DFT results

[HSE06+D3] W2Mo2S2Te5Se (Cm, no. 8), +1.5% (001) biaxial strain: lattice constant a = 11.80 Å, lattice constant b = 6.834 Å, lattice constant c = 8.126 Å, density = 7.897 g/cm³, mean distance to the nearest neighbour = 2.540 Å, shortest distance from W to its first shell of neighbours = 2.411 Å